DFT results

We ran PBE+D3(BJ) on Hf3ZrS8 [C2/m] and found that its shortest bond length from S to its first coordination sphere is 2.539 angstrom and its longest S–X distance (X = first-shell neighbor) is 2.556 angstrom.

When Zr2TiSSe5 [Cm] is calculated with r²SCAN+D3(BJ), the shortest bond length from S to its first coordination sphere is 2.433 angstrom and the longest S–X distance (X = first-shell neighbor) is 2.545 angstrom.

When SbNiS3 [C2/m] is calculated with rVV10, the shortest bond length from S to its first coordination sphere is 2.337 angstrom and the longest S–X distance (X = first-shell neighbor) is 2.569 angstrom.

When Cd5S2Se3 [C2/m] is calculated with r2SCAN, the shortest bond length from S to its first coordination sphere is 2.721 angstrom and the longest S–X distance (X = first-shell neighbor) is 2.808 angstrom.

When MnFeP2S6 [C2] is calculated with rev-vdW-DF2, the shortest bond length from S to its first coordination sphere is 2.050 angstrom and the longest S–X distance (X = first-shell neighbor) is 2.055 angstrom.

When Pd2Se3S [P21] is calculated with rev-vdW-DF2, the shortest bond length from S to its first coordination sphere is 2.280 angstrom and the longest S–X distance (X = first-shell neighbor) is 2.386 angstrom.

When Ge8SSe7 [Cm] is calculated with rev-vdW-DF2, the shortest bond length from S to its first coordination sphere is 2.447 angstrom and the longest S–X distance (X = first-shell neighbor) is 2.483 angstrom.

When VSn3S8 [P2/m] is calculated with PBE+D3(BJ), the shortest bond length from S to its first coordination sphere is 2.363 angstrom and the longest S–X distance (X = first-shell neighbor) is 2.597 angstrom.

We ran r²SCAN+D3(BJ) on VMo3Te2S6 [Pm] and found that its shortest bond length from S to its first coordination sphere is 2.319 angstrom and its longest S–X distance (X = first-shell neighbor) is 2.554 angstrom.

We ran PBEsol on HgZnS2 [P2] and found that its shortest bond length from S to its first coordination sphere is 2.292 angstrom and its longest S–X distance (X = first-shell neighbor) is 2.612 angstrom.

When La4TeS3O4 [Cm] is calculated with PBE, the shortest bond length from S to its first coordination sphere is 2.140 angstrom and the longest S–X distance (X = first-shell neighbor) is 2.439 angstrom.

When Mo2CoS4 [C2/m] is calculated with PBEsol, the shortest bond length from S to its first coordination sphere is 2.267 angstrom and the longest S–X distance (X = first-shell neighbor) is 2.543 angstrom.

When Mg3ZnCd2S3Se3 [Cm] is calculated with r2SCAN, the shortest bond length from S to its first coordination sphere is 2.366 angstrom and the longest S–X distance (X = first-shell neighbor) is 2.579 angstrom.

When Mg5ZnS6 [C2/m] is calculated with r2SCAN, the shortest bond length from S to its first coordination sphere is 2.555 angstrom and the longest S–X distance (X = first-shell neighbor) is 2.611 angstrom.

We ran r²SCAN+rVV10 on Ge2SSe [Pm] and found that its shortest bond length from S to its first coordination sphere is 2.423 angstrom and its longest S–X distance (X = first-shell neighbor) is 2.454 angstrom.

When Cd7SSe2Te4 [Cm] is calculated with PBE, the shortest bond length from S to its first coordination sphere is 2.580 angstrom and the longest S–X distance (X = first-shell neighbor) is 2.648 angstrom.

We ran r2SCAN on Zn4S3Se [Pm] and found that its shortest bond length from S to its first coordination sphere is 2.321 angstrom and its longest S–X distance (X = first-shell neighbor) is 2.353 angstrom.

We ran r2SCAN on LiZr2S4 [C2/m] and found that its shortest bond length from S to its first coordination sphere is 2.559 angstrom and its longest S–X distance (X = first-shell neighbor) is 2.645 angstrom.

When TlTi5S8 [C2/m] is calculated with r2SCAN, the shortest bond length from S to its first coordination sphere is 2.386 angstrom and the longest S–X distance (X = first-shell neighbor) is 2.528 angstrom.

We ran PBEsol on LiCrS2 [C2/m] and found that its shortest bond length from S to its first coordination sphere is 2.377 angstrom and its longest S–X distance (X = first-shell neighbor) is 2.566 angstrom.

When HfSnS2Se2 [Pm] is calculated with PBE+D3(BJ), the shortest bond length from S to its first coordination sphere is 2.504 angstrom and the longest S–X distance (X = first-shell neighbor) is 2.750 angstrom.

We ran rev-vdW-DF2 on Ge4SSe2Te [Pm] and found that its shortest bond length from S to its first coordination sphere is 2.411 angstrom and its longest S–X distance (X = first-shell neighbor) is 2.519 angstrom.

We ran PBE+D3(BJ) on ZrTiSn2S8 [P2/m] and found that its shortest bond length from S to its first coordination sphere is 2.455 angstrom and its longest S–X distance (X = first-shell neighbor) is 2.626 angstrom.

We ran PBEsol on HfZrTi2S8 [Pm] and found that its shortest bond length from S to its first coordination sphere is 2.395 angstrom and its longest S–X distance (X = first-shell neighbor) is 2.796 angstrom.

When CrPtS4 [P2/m] is calculated with rev-vdW-DF2, the shortest bond length from S to its first coordination sphere is 2.360 angstrom and the longest S–X distance (X = first-shell neighbor) is 2.412 angstrom.

We ran PBEsol on Pb7S5Te2 [C2/m] and found that its shortest bond length from S to its first coordination sphere is 2.916 angstrom and its longest S–X distance (X = first-shell neighbor) is 3.076 angstrom.

We ran r²SCAN+D3(BJ) on TaMo3S5Te3 [Pm] and found that its shortest bond length from S to its first coordination sphere is 2.385 angstrom and its longest S–X distance (X = first-shell neighbor) is 2.453 angstrom.

We ran PBEsol on CdHg2S3 [Cm] and found that its shortest bond length from S to its first coordination sphere is 2.529 angstrom and its longest S–X distance (X = first-shell neighbor) is 2.551 angstrom.

When ZrPtS4 [P2/c] is calculated with PBE+D3(BJ), the shortest bond length from S to its first coordination sphere is 2.397 angstrom and the longest S–X distance (X = first-shell neighbor) is 2.587 angstrom.

We ran PBE+D3(BJ) on Hf2ZrTiS8 [P2/m] and found that its shortest bond length from S to its first coordination sphere is 2.447 angstrom and its longest S–X distance (X = first-shell neighbor) is 2.544 angstrom.

We ran PBE+D3(BJ) on WTi3S3Se5 [Pm] and found that its shortest bond length from S to its first coordination sphere is 2.397 angstrom and its longest S–X distance (X = first-shell neighbor) is 2.452 angstrom.

When MgZn3SSe3 [Pm] is calculated with r2SCAN, the shortest bond length from S to its first coordination sphere is 2.350 angstrom and the longest S–X distance (X = first-shell neighbor) is 2.468 angstrom.